First-principles data

clean, stepped (001) surface of silicon (2×1, SB steps, rebonded edge), reaction Si2H6(g) → Si2H5* + H* (dissociative adsorption) at two neighbouring rebonded atoms at a step's foot (bare Si and bare Si), 4.73 nm² surface cell by HSE06-D3(BJ)//r²SCAN+rVV10 (remark: not checked against measurements; other bonds change too; the steps were kept buckled, though a level form with spins is lower in some methods) => adsorption energy before reaction, E(adsorbed) − E(separated) -0.94 eV
α-cristobalite SiO2(101) with 4.9 single silanols per nm², reaction O-H* + SiMe3(NEt2) → O-SiMe2(NEt2)* + CH4 (first ligand exchange), 1.63 nm² cell by HSE06-D3(BJ)//r²SCAN+rVV10 (remark: not checked against measurements) => adsorption energy before reaction, E(adsorbed) − E(separated) -0.99 eV, ΔE_rxn from the separated reactants to the separated products -1.90 eV, ΔE_rxn from the separated reactants to the separated products, at the most favourable site found -2.05 eV, reaction energy from separated reactants to adsorbed products, before desorption -2.13 eV, E_des of the gaseous product 0.22 eV